Calculated properties

amorphous oxide with a metal composition of In:Ga:Zn = 2:1:1, O atom (bonded to 1 In, 1 Ga and 1 Zn; 3.40 Å from the defect) at an O vacancy holding one H (charge -1; as H on metal; the missing O was bonded to 1 Ga and 2 Zn; nearest metals Zn at 1.6 Å, Ga at 1.6 Å, Zn at 2.6 Å, Zn at 2.7 Å and Zn at 3.4 Å) by LAK on r2SCAN geometries (remark: such values missed their lab check; a learned potential made the glass; it may ionize in a larger cell; metals trap two of the electrons, and in HSE06 such forms are almost never as stable as charge +1) -> nuclear quadrupole coupling constant C_Q of ¹⁷O -2.96 MHz
beta-gallia (space group C2/m), Pb incorporated on the Ga sublattice, gallium site having 6 oxygen neighbours, mean distance 2.00 Å, excess of spin-up over spin-down worth 0 μB at charge +1 and 1 μB at charge 0 by DD-r2SCAN (remark: one charge is never the lowest (negative U); the host also self-traps holes; such values missed their lab check) -> FWHM at 0 K of the luminescence from hole capture by a centre of charge 0 0.58 eV
cubic Sc2O3 (space group Ia-3), Al on Sc's site, on the Sc site with 6 O neighbours at a mean 2.12 Å, net spin 0 μB at charge 0 and 1 μB at charge -1 by DD-r2SCAN (remark: such values missed their lab check) -> structural relaxation energy of the q = 0 state from the atomic positions of the q = -1 state 1.36 eV, SHR in charge state 0, from the geometry of charge state -1 27, effective vibrational quantum ħΩ at charge 0 along the generalized coordinate Q between charge states 0 and -1 46 meV, effective vibrational quantum ħΩ at charge -1 along the generalized coordinate Q between charge states 0 and -1 42 meV, FWHM at 0 K of the luminescence from hole capture by a centre of charge -1 0.65 eV
(V_O + 2H) defect near the interface of Al2O3 with the In0.5Ga0.5As(110) substrate, in amorphous Al2O3, 0.3 Å from interface 1, where Al2O3 meets the top (110) surface of In0.5Ga0.5As by HISS (remark: one site in one model; one charge is only metastable; the same calculation in HSE06 missed its lab check) -> thermodynamic charge transition level ε(+1/0) referenced to the In0.5Ga0.5As valence band maximum -0.04 eV
IrH(PF3)4* dissociation into IrH(PF3)3* and PF3* on P-precovered Ir(111) (5.0 P/nm²), supercell area of 1.61 nm² by rev-vdW-DF2 (remark: this method puts whole depositions too far uphill; the surface itself rearranges; the layer rearranges into a higher form than its reference, and a lower one may exist) -> energy change of the surface reaction, each species adsorbed on its own -1.25 eV
ordered Hf0.5Zr0.5O2 (space group Pc), Si incorporated on the Hf sublattice, net spin moment: 1 μB for charge -1, 0 μB for charge -2 by hybrid DFT (HSE06) (remark: such barriers missed their lab check, and real ones can be far lower) -> classical barrier to electron trapping by the defect in charge state -1, from configuration-coordinate curves 0.04 eV, Marcus-theory energy barrier to electron capture, initial charge -1 0.06 eV
non-crystalline In-Ga oxide of metal composition In:Ga = 2:1, O atom (bonded to 3 In and 1 Ga; 2.49 Å from the defect) at an O vacancy (charge +2; the missing O was bonded to 2 In and 1 Ga; nearest metals Ga at 2.0 Å, In at 2.2 Å, In at 2.6 Å, In at 3.0 Å and Ga at 3.4 Å) by HSE06 on r2SCAN geometries (remark: such values missed their lab check; a learned potential made the glass) -> nuclear quadrupole coupling constant C_Q of ¹⁷O 2.85 MHz
Al2O3(1-102) (α phase, clean surface), surface Al atom (bonded to 5 O, and to S of the adsorbate; level with the adsorbate-free surface's top heavy atom) beside reacted EtSH (split into C2H5S (on Al) and H (on O)), at a coverage of 0.82/nm² by r2SCAN on r2SCAN+rVV10 geometries (remark: other products may be lower) -> Q_Bader of Al (ground state) 2.47 e, Bader atomic charge q(Al) in the core-hole final state, hole charge counted 2.74 e
aluminum nitride, vacancy-vacancy pair (V_Al–V_N), spin-polarized, total moment 1 μB at charge state +3 and 0 μB at charge state +2, not the lowest-energy structure but a metastable one at charge state +2 by hybrid DFT (HSE06) (remark: the spin is unsure; may be a broken-symmetry spin state; such energies were too low in their lab check) -> vertical optical emission energy, conduction band to defect, charge +3 before capture 4.52 eV, vertical photoionisation energy for hole release from charge state +3 1.08 eV
tetragonal ZrO2 (P42/nmc) whose cation sites are 6.25% La and 6.25% Sc and whose O sites are 3.12% vacant for charge compensation, stress-free, Zr28La2Sc2O62 SQS supercell, one configuration by r2SCAN+rVV10 (remark: the tetragonal cell is distorted, and is tetragonal only on average) -> mean La charge state from Bader partitioning, positive for electron loss 2.15 e, mean Zr charge state from Bader partitioning, positive for electron loss 2.69 e, mean Sc charge state from Bader partitioning, positive for electron loss 2.12 e, mean O charge state from Bader partitioning, positive for electron loss -1.35 e
C vacancy near the SiO2/SiC (4H) interface on the polar faces, structure model 3, 4H-SiC(000-1) C face against SiO2, interface 2, 0.7 Å into the 4H-SiC, 4 Si nearest neighbours by hybrid DFT (HSE06) (remark: one site in one model; one charge is only metastable; the defect moves or rebonds away from this site; includes a wider rearrangement of the stack; this method missed its lab check; includes rebonding) -> offset ΔQ of the potential energy minima in the configuration coordinate diagram, 0/-2 18.8 amu^½ Å
reaction Hf(CH3O)(MeCp)2(CH3)(NH2)* + H* → Hf(CH3O)(MeCp)2(NH2)* + CH4* on Hf/N-terminated HfN(100) by harmonic transition-state theory on rev-vdW-DF2 (remark: this method missed its lab check on barriers; a lower path, on which other bonds change too, may exist; further bonds break past the saddle) -> log₁₀(k1/s⁻¹), forward step, per site with θ = 1 for each adsorbed reactant, T = 200 °C -7.8, log₁₀(k1/s⁻¹), forward step, per site with θ = 1 for each adsorbed reactant, T = 300 °C -4.1, log₁₀(k1/s⁻¹), forward step, per site with θ = 1 for each adsorbed reactant, T = 400 °C -1.6, log10 kb (s⁻¹ per site, unit coverages) at 300 °C -12.2